Sc4Bi3Se in Pm-3m, cubic (ordered Immm structure with 50% unlike-atom pairs) was studied in DFT (r2SCAN), where its calculated density equals 7.157 g/cm3, its average nearest-neighbour interatomic distance equals 2.951 angstrom and its unit-cell parameter a equals 5.901 angstrom.